the sublimation Al2(C17H32N3)2(OMe)2(Me)2(s) → Al2(C17H32N3)2(OMe)2(Me)2(g) (C17H32N3 has SMILES CCN(CC)C(=NC1CCCCC1)[N-]C1CCCCC1), molecular crystal, space group C2/c, 2 formula units per primitive cell by r2SCAN-D4//rev-vdW-DF2 (remark: the same calculation in rev-vdW-DF2 missed its lab check on differences between like compounds) → ΔE_sub (static, no vibrations) 183.1 kJ mol⁻¹, enthalpy change on sublimation at 298 K 183.1 kJ mol⁻¹, D4 contribution to ΔE_sub (static) 135.7 kJ mol⁻¹
solid Mn(C4H11NO)(acac)2 (C4H11NO has SMILES CN(C)CCO), molecular crystal, space group P-1, 2 formula units per primitive cell by r2SCAN-D4//rev-vdW-DF2 (remark: the same calculation in rev-vdW-DF2 missed its lab check on differences between like compounds) → ΔE_sub (static, no vibrations) 149.2 kJ mol⁻¹, enthalpy change on sublimation at 298 K 145.6 kJ mol⁻¹, D4 contribution to ΔE_sub (static) 73.2 kJ mol⁻¹
solid Rh(C12H21Si)(C5H11Si)2 (C12H21Si has SMILES Cc1c(C)c([Si](C)(C)C)[c-](C)c1C, C5H11Si has SMILES [CH-]=C[Si](C)(C)C), molecular crystal, space group P212121, 4 formula units per primitive cell by PBE0-D4//rev-vdW-DF2 (remark: the same calculation in rev-vdW-DF2 missed its lab check on differences between like compounds) → ΔE_sub (static, no vibrations) 116.3 kJ mol⁻¹, enthalpy of sublimation at 298 K, estimated as the static sublimation energy minus 2RT 111.4 kJ mol⁻¹, D4 contribution to ΔE_sub (static) 150.8 kJ mol⁻¹
solid C3H6AsN (SMILES C[As](C)C#N), molecular crystal, space group P-1, 2 formula units per primitive cell by r2SCAN-D4//rev-vdW-DF2 (remark: the same calculation in rev-vdW-DF2 missed its lab check on differences between like compounds) → ΔE_sub (static, no vibrations) 70.6 kJ mol⁻¹, enthalpy change on sublimation at 298 K 65.4 kJ mol⁻¹, D4 contribution to ΔE_sub (static) 28.9 kJ mol⁻¹
solid Y(bipy)(C6H9O2)3 (C6H9O2 has SMILES CCC(=O)C=C(C)[O-]), molecular crystal, space group P21/c, 4 formula units per primitive cell, hypothetical packing copied from the Er analogue by rev-vdW-DF2 (remark: this method missed its lab check on differences between like compounds; this functional's sublimation energies depend on the pseudopotentials) → ΔE_sub (static, no vibrations) 213.5 kJ mol⁻¹, enthalpy of sublimation at 298 K, estimated as the static sublimation energy minus 2RT 208.5 kJ mol⁻¹, negative of the intermolecular contribution to the lattice energy (−U_inter) 230.0 kJ mol⁻¹, molecular relaxation energy (gas-phase minimum minus isolated molecule at its crystal geometry) -16.5 kJ mol⁻¹
solid Gd(C5HMe4)3 (C5HMe4 has SMILES Cc1c(C)c(C)[cH-]c1C), molecular crystal, space group R-3, 2 formula units per primitive cell, hypothetical packing copied from the Y analogue by r2SCAN-D4//rev-vdW-DF2 (remark: the same calculation in rev-vdW-DF2 missed its lab check on differences between like compounds) → ΔE_sub (static, no vibrations) 133.9 kJ mol⁻¹, enthalpy change on sublimation at 298 K 129.7 kJ mol⁻¹, D4 contribution to ΔE_sub (static) 91.4 kJ mol⁻¹
sublimation Ga2(C7H16NO)2(tBu)4(s) → Ga2(C7H16NO)2(tBu)4(g) (C7H16NO has SMILES CC(C)(C)NCCC[O-]), molecular crystal, space group C2/c, 4 formula units per primitive cell, an ordered model of a disordered crystal by PBE0-D4//rev-vdW-DF2 (remark: the same calculation in rev-vdW-DF2 missed its lab check on differences between like compounds) → ΔE_sub (static, no vibrations) 147.8 kJ mol⁻¹, enthalpy of sublimation at 298 K, estimated as the static sublimation energy minus 2RT 142.8 kJ mol⁻¹, D4 contribution to ΔE_sub (static) 164.6 kJ mol⁻¹
solid W(iPr-amd)(C5Me5)(C3H9NSi) (C3H9NSi has SMILES C[Si](C)(C)[N-2]), molecular crystal, space group P21/c, 8 formula units per primitive cell by rev-vdW-DF2 (remark: this method missed its lab check on differences between like compounds; this functional's sublimation energies depend on the pseudopotentials) → ΔE_sub (static, no vibrations) 139.7 kJ mol⁻¹, enthalpy of sublimation at 298 K, estimated as the static sublimation energy minus 2RT 134.8 kJ mol⁻¹, negative of the intermolecular contribution to the lattice energy (−U_inter) 143.5 kJ mol⁻¹, molecular relaxation energy (gas-phase minimum minus isolated molecule at its crystal geometry) -3.8 kJ mol⁻¹
solid Sc(C9H15O2)3 (C9H15O2 has SMILES CCCCC(C(C)=O)=C(C)[O-]), molecular crystal, space group P-1, 2 formula units per primitive cell, hypothetical packing copied from the Co analogue by r2SCAN-D4//rev-vdW-DF2 (remark: the same calculation in rev-vdW-DF2 missed its lab check on differences between like compounds) → ΔE_sub (static, no vibrations) 175.3 kJ mol⁻¹, enthalpy of sublimation at 298 K, estimated as the static sublimation energy minus 2RT 170.4 kJ mol⁻¹, D4 contribution to ΔE_sub (static) 113.2 kJ mol⁻¹
solid Os(cod)(C7H5F3) (C7H5F3 has SMILES FC(F)(F)c1ccccc1), molecular crystal, space group P212121, 4 formula units per primitive cell, hypothetical packing copied from the Ru analogue by PBE0-D4//rev-vdW-DF2 (remark: the same calculation in rev-vdW-DF2 missed its lab check on differences between like compounds) → ΔE_sub (static, no vibrations) 97.2 kJ mol⁻¹, enthalpy of sublimation at 298 K, estimated as the static sublimation energy minus 2RT 92.2 kJ mol⁻¹, D4 contribution to ΔE_sub (static) 106.1 kJ mol⁻¹
solid C4ClF10Sb (SMILES FC(F)(F)[C](F)(F)[Sb]([Cl])[C](F)(F)C(F)(F)F), molecular crystal, space group P21/c, 4 formula units per primitive cell by PBE0-D4//rev-vdW-DF2 (remark: the same calculation in rev-vdW-DF2 missed its lab check on differences between like compounds; the crystal's bond lengths may be wrong, to judge by measurements) → ΔE_sub (static, no vibrations) 65.1 kJ mol⁻¹, enthalpy change on sublimation at 298 K 60.5 kJ mol⁻¹, D4 contribution to ΔE_sub (static) 71.9 kJ mol⁻¹
solid Fe(C10H16NO2)(hmds) (C10H16NO2 has SMILES CC([O-])=CC(C)=NCC1CCCO1), molecular crystal, space group P21/c, 4 formula units per primitive cell by PBE0-D4//rev-vdW-DF2 (remark: the same calculation in rev-vdW-DF2 missed its lab check on differences between like compounds) → ΔE_sub (static, no vibrations) 128.4 kJ mol⁻¹, enthalpy of sublimation at 298 K, estimated as the static sublimation energy minus 2RT 123.5 kJ mol⁻¹, D4 contribution to ΔE_sub (static) 137.5 kJ mol⁻¹
sublimation 1/2 Ti2(C8H14NO2)2(OiPr)6(s) → TiC17H35NO5(g) (C8H14NO2 has SMILES COCCN=C(C)C=C(C)[O-]), molecular crystal, space group P-1, 1 formula unit per primitive cell, hypothetical packing copied from the Zr analogue by r2SCAN+rVV10//rev-vdW-DF2 (remark: the same calculation in rev-vdW-DF2 missed its lab check on differences between like compounds) → ΔE_sub (static, no vibrations) 152.2 kJ mol⁻¹, enthalpy change on sublimation at 298 K 147.3 kJ mol⁻¹
solid Y(C13H28N3)(C5H5)2 (C13H28N3 has SMILES CC(C)N=C([N-]C(C)C)N(C(C)C)C(C)C), molecular crystal, space group P21/c, 4 formula units per primitive cell by PBE0-D4//rev-vdW-DF2 (remark: the same calculation in rev-vdW-DF2 missed its lab check on differences between like compounds) → ΔE_sub (static, no vibrations) 117.5 kJ mol⁻¹, enthalpy of sublimation at 298 K, estimated as the static sublimation energy minus 2RT 112.6 kJ mol⁻¹, D4 contribution to ΔE_sub (static) 133.6 kJ mol⁻¹
sublimation In2(CH2SiMe3)4(dmae)2(s) → In2(CH2SiMe3)4(dmae)2(g) (CH2SiMe3 has SMILES C[Si](C)(C)[CH2-]), molecular crystal, space group C2/c, 2 formula units per primitive cell by r2SCAN+rVV10//rev-vdW-DF2 (remark: the same calculation in rev-vdW-DF2 missed its lab check on differences between like compounds) → ΔE_sub (static, no vibrations) 167.2 kJ mol⁻¹, enthalpy of sublimation at 298 K, estimated as the static sublimation energy minus 2RT 162.2 kJ mol⁻¹
solid Re(C7H11)(CO)3 (C7H11 has SMILES C=C(C)[CH-]C(=C)C), molecular crystal, space group P21/m, 2 formula units per primitive cell, hypothetical packing copied from the Mn analogue by r2SCAN-D4//rev-vdW-DF2 (remark: the same calculation in rev-vdW-DF2 missed its lab check on differences between like compounds) → ΔE_sub (static, no vibrations) 90.9 kJ mol⁻¹, enthalpy change on sublimation at 298 K 85.7 kJ mol⁻¹, D4 contribution to ΔE_sub (static) 52.8 kJ mol⁻¹